1. Na/In co-doped rocksalt ZnO with 8.33% Na and 8.33% In on the cation sites, stress-free, one quasi-random Zn40Na4In4O48 cell: DFT (r2SCAN) (remark: the same calculation in r2SCAN+rVV10 missed its lab check) energy difference from the wurtzite phase, E − E_wurtzite 95.9 meV per formula unit
2. solid Zr2(hmds)2(NMe2)4Cl2, molecular crystal, space group C2/c, 2 formula units per primitive cell: rev-vdW-DF2 calculated density 1.352 g cm⁻³, unique-axis lattice constant 10.307 Å
3. otherwise clean Si(001)-2×1, strained by +1.5% in its plane, reaction SiH2Cl* → SiH2* + Cl* (decomposition of an adsorbed fragment; the group's Cl moves to a surface Si atom that is three or more bonds from its site, and its Si atom bonds to a surface Si atom that is two bonds from its site) at the two atoms of one dimer (Si-SiH2Cl and Si-Cl), 2.44 nm² cell: HSE06-D3(BJ)//r2SCAN+rVV10 (remark: not checked against measurements; the reference surface relaxed to a lower form) reaction energy for forming the product at the most favourable site found -0.69 eV
4. baddeleyite-type hafnium oxide, Nb–N defect pair (NbHf–NO), charge -1, spin 1/2, on the O site with 4 Hf at a mean 2.20 Å, about C1 symmetry, nucleus: Hf with 6 O at 2.06 to 2.25 Å and 1 N at 2.12 Å, 3.34 Å from the atom with the most spin, mean of 2 alike: hybrid DFT (HSE06) ∫(ρ↑ − ρ↓) dV over the atom's Voronoi cell 0.007 electrons, PAW-sphere s spin population of the atom 0.001 electrons, Nd↑ − Nd↓ in the atom's PAW sphere 0.007 electrons
5. regular Al-O bond near the interface of Al2O3-covered In0.5Ga0.5As(110), 1.8 Å into the amorphous Al2O3 from interface 1, the upper (110) face of In0.5Ga0.5As against Al2O3, total charge 0, reaction: Al-O + H2 → Al-H + H-O: HSE06 + transition-state theory with a kT/h prefactor (remark: one path at one site in one model; may include a change elsewhere in the stack; not checked against measurements) log10(kf/s⁻¹) with zero-point energy correction at 125 °C 3.6, log10(kf/s⁻¹) with zero-point energy correction at 400 °C 7.6
6. an intermediate of the gas-phase ligand exchange RuHF4 + BH3 → RuH2F3 + BH2F, quartet, with both the old and the new bonds: r2SCAN-D4//ωB97X-D3(BJ) (remark: not checked against measurements) H(298 K) − ΣH(free reactants, 298 K) -95.3 kJ/mol
7. TiSi2 in Cmcm, Ru migration by the vacancy mechanism, on Ti's site, paired with a vacancy of Ti, axes a < c < b: DFT (r2SCAN) (remark: this method missed its lab check; an upper bound) diffusion activation energy at constant vacancy concentration 4.24 eV
8. bare GaAs(110), reaction NH3 → NH2* + H* (dissociative adsorption), 1.35 nm² cell: r2SCAN+rVV10 qB(reacting Ga, TS) 1.01 e, qB(reacting As, TS) -0.54 e, qB(reacting N, TS) -1.25 e, qB(reacting H, TS) 0.09 e
9. amorphous indium gallium oxide with an atomic In:Ga ratio of 1:1, In atom (neighbours O at 2.10, 2.13, 2.14, 2.15 and 2.25 Å; nearest metal In at 3.17 Å; 7.23 Å from the defect) at an O vacancy holding one H (charge 0; as H on metal; the missing O was bonded to 2 In and 1 Ga; nearest metals Ga at 2.0 Å, In at 2.0 Å, In at 2.1 Å, In at 3.7 Å and Ga at 3.7 Å): HSE06 on r2SCAN geometries (remark: not checked against measurements; a learned potential made the glass; it may ionize in a larger cell; this method's Ga and In couplings were 30 to 70% too small in two measured radicals; the isotropic part lacks core polarization; this form is never the stable one in HSE06) isotropic ¹¹⁵In HFCC 77.0 MHz, ¹¹⁵In hyperfine interaction along the principal axis of weakest coupling 77.0 MHz, A_mid(¹¹⁵In) (hyperfine principal value of intermediate magnitude) 77.0 MHz, principal value of A(¹¹⁵In) with the largest magnitude 78.0 MHz
10. first transition state, in water, for H2O2 cleaving the Sn-O bond of Sn(OH)-OSnOH (cluster representation of SnO) without breaking its own O-O bond, 3 further explicit waters, etchant at 1 mol/L, a path on which the metal first binds the new group; at this point: Sn-O forms, Sn-O breaks and H transfer: ωB97M-V/SMD//B3LYP-D4 WBI of the Sn–O bond to the leaving group 0.45, IAO-derived charge of the tin center 1.09 e, partial charge on the leaving oxygen from intrinsic atomic orbital analysis -0.86 e, Wiberg bond order of the Sn–O bond being formed 0.26
11. B diffusion along the Si-terminated 3C-SiC(111)/Rh(111) coincidence interface, matched at 4:3 surface cells, rotated by 30°, SiC strained by 0.7% and 0.7%: RPBE (remark: the same calculation in r2SCAN missed its lab check; an idealized interface) segregation energy from the energetically most favorable site in bulk rhodium (negative if exothermic) -0.29 eV
12. interstitial C near the interface of SiO2 on 4H-SiC(1-100), 1.0 Å into the amorphous SiO2 from interface 2, bonded to 1 C + 1 O at charge +2, bonded to 1 C + 1 O + 1 Si at charge -2: hybrid DFT (HSE06) (remark: one site in one model) net spin magnetic moment in charge state +1 1 Bohr magnetons, nearest-neighbor distance of the C atom, to O, charge state +1 1.232 Å, intrinsic atomic orbital (IAO) partial charge of C in charge state +1 0.36 e, largest Hirshfeld atomic magnetic moment, on C, in charge state +1 0.54 Bohr magnetons
13. adsorbate-free Mo(110), band of the C-C stretch of CH2 bonded to C and Ru (mixed with the C-C stretch of CH3 bonded to C; one mode per cell) at the reacting site after the step Ru(dmbd)(CO)3 → Ru(dmbd)(CO)2* + CO* (dmbd = 2,3-dimethylbutadiene), 1.1 nm² cell: r2SCAN+rVV10 (remark: the product may have lower forms) mean bond distance of the stretching bonds 1.429 Å, Cartesian interatomic force constant along the bond 28.1 eV/Å², assigned motion's contribution to the vibrational band 51 %
14. gaseous SeH(NiPr2), name: (diisopropylamido)hydridoselenium: G0W0@ωB97X-D3(BJ)//ωB97X-D3(BJ) electron binding energy of occupied level 13, numbered downward from the highest with degenerate levels taken together 15.9 eV, electron binding energy of occupied level 14, numbered downward from the highest with degenerate levels taken together 16.4 eV, electron binding energy of occupied level 15, numbered downward from the highest with degenerate levels taken together 18.3 eV, electron binding energy of occupied level 16, numbered downward from the highest with degenerate levels taken together 19.4 eV
15. In-Ga-Zn oxide (amorphous, 4:1:1 metal atomic ratio), In atom (bonded to 5 O at 2.03 to 2.47 Å), defect-free, quenched sample 6: r2SCAN with semicore states (remark: such values missed their lab check, which had only other elements; a learned potential made the glass) indium-115 quadrupolar coupling C_Q -424 MHz
16. H_i near the a-La2O3/a-HfO2 interface, 5.2 Å into the amorphous HfO2 from interface 1, bonded to 1 O at charge +1, bonded to 3 Hf at charge -1: TASK (remark: one site in one model; shallow levels aren't counted) preferred charge state for a Fermi level at the valence band top of amorphous La2O3 1 e, stable defect charge for the Fermi level at the bottom of the conduction band of amorphous La2O3 -1 e